DFT results

m-HfO$_{2}$, substitutional Ti impurity at the Hf site complexed with an O interstitial (Ti$_{Hf}$–O$_{i}$), charge 0, at a 3-fold site of O, C1 symmetry, local vibrational mode: the only one, mainly a stretch of O-O; RPBE at r2SCAN's lattice (remark: its lab check passed, but had no case like this); harmonic vibrational frequency: 860 cm-1
interstitial H in amorphous InGaZnO4 of low density (5.53 g/cm³), 168-atom sample no. 8; r2SCAN (remark: a learned potential made the glass; not checked against measurements; the RPA puts such levels lower in energy); +1/-1 charge-state transition level measured downward from the CBM (each charge at its preferred site, non-hydride configurations excluded at -1): -0.89 eV; energy of the conduction band minimum relative to the (+1/-1) transition level, between each charge state's most favourable site: -0.55 eV
homogeneous gas reaction WF$_{6}$ + SiCl$_{2}$ → W(SiCl$_{2}$F)F$_{5}$ (bond insertion); CCSD(T)//ωB97X-D3(BJ) (remark: the same calculation in ωB97M-V missed its lab check on transition metals' reaction enthalpies); heat of reaction ΔH at 298 K: -118.0 kJ/mol
a-In–Ga–Zn–O with cation ratio In:Ga:Zn = 1:3:2, O atom (bonded to 3 Ga; 3.58 Å from the defect) at interstitial H (charge -1; as a hydroxyl; nearest metals Ga at 2.3 Å, Zn at 2.5 Å, Ga at 2.8 Å, Zn at 2.8 Å and Ga at 2.9 Å); HSE06 on r2SCAN geometries (remark: such values missed their lab check; a learned potential made the glass; metals trap two of the electrons, and in HSE06 such forms are almost never as stable as charge +1; the sign means little, as η is near 1); ¹⁷O quadrupole coupling constant (C_Q): 3.87 MHz
α-quartz GeO2 in P3121, Mg on Ge's site, charge -2; r2SCAN; q$_{Bader}$(O) averaged over 4 atoms 1.9 Å from the defect center: -1.31 e; q$_{Bader}$(Ge) averaged over 2 atoms 3.1 Å from the defect center: 2.46 e; q$_{Bader}$(Ge) averaged over 2 atoms 3.2 Å from the defect center: 2.46 e; Bader charge on a single O atom at 3.3 Å from the defect centre: -1.26 e; q$_{Bader}$(O) averaged over 3 atoms 3.4 Å from the defect center: -1.26 e; q$_{Bader}$(O) averaged over 2 atoms 3.7 Å from the defect center: -1.26 e
SiO$_{2}$ (amorphous, surface OH: 4.1 nm⁻²), band of the antisymmetric C-H stretch of CH3 bonded to N (the 3rd highest in wavenumber of 3 such; 2 modes per cell) at the reacting site after the step O-H* + O-Hf(C5H5)(NMe2)2* → (O)2Hf(C5H5)(NMe2)* + HNMe2 (earlier: HfCp(NMe2)3 binds at O-H and loses NMe2 as HNMe2), 1.5 nm² cell; r2SCAN+rVV10 (remark: such values missed their lab check in r2SCAN+rVV10; one small patch, and a learned potential made the glass; the product may have lower forms); min. harmonic freq. in the band: 3012 cm-1; maximum harmonic wavenumber among the band's modes: 3019 cm-1
gas-phase ligand exchange Ni(CH2CHCH2)Cp + Al(CH3)3 → Ni(CH2CHCH2)(CH3) + Al(CH3)2Cp; ωB97M-V//ωB97X-D3(BJ) (remark: not checked against measurements); ΔH$_{TS}$ (298 K, singlet, step 1 of 2, vs. separated reactants): 39.4 kJ/mol
gas-phase ion-pair formation e⁻ + InEtCl2 → InCl2⁻ + C2H5⁺ + e⁻; ωB97M-V//ωB97X-D3(BJ) (remark: not checked against measurements); thermochemical threshold at 0 K: 7.19 eV